r2SCAN meta-GGA gives orthorhombic Pb2 S1 Se3 in Fmm2 (remark: doubtful: so small a gap may close between the k-points) a calculated band-gap energy of 0.0 eV.
HSE06 hybrid DFT gives rhombohedral Al2 Li1 Nb1 O6 in R3 a calculated lowest direct bandgap of 5.195 eV.
r2SCAN meta-GGA gives rhombohedral Ca1 Mn1 O6 Si2 in R-3 a ΔH_f of -2.6 eV/atom. In the lab, Ca1 Mn1 O6 Si2 (clinopyroxene, C2/c) shows a formation enthalpy of -2947.2 kJ/mol (298 K).
PET-MAD-S 1.6 (machine-learned potential) predicts that monoclinic Ge1 Sc2 Se4 in C2/m has a G_Hill of 29.11 GPa, a polycrystalline Young's modulus (Hill) of 73.27 GPa, a Voigt-Reuss-Hill Poisson ratio ν_VRH of 0.259, a v_L (polycrystal) of 4.391 km/s, a transverse sound velocity v_t of the polycrystalline aggregate of 2.506 km/s and a θ_D^el of 285.5 K.
HSE06 hybrid DFT predicts that CsNO2 in Imm2 has a ΔH_f of -0.9 eV/atom. Measurements on CsNO2 (cubic, Pm-3m) find a formation enthalpy of -369.4 kJ/mol (298 K).
PET-OMAD-S (machine-learned potential) gives tetragonal Hf1 In1 Zn1 Zr1 in P4mm a min. optical phonon freq. at Γ (imag. as negative) of 91.94 cm^-1.
r2SCAN meta-GGA gives ZrSe2 in P21/m a bulk modulus K of 67 GPa.
evGW@r2SCAN predicts that orthorhombic BaSi2 (-1.6% biaxial strain in the (010) plane) has a calculated band-gap energy of 1.5 eV. Experimentally, unstrained BaSi2 (orthorhombic BaSi2 type, Pnma) has a band gap of 1.3 eV (300 K, indirect).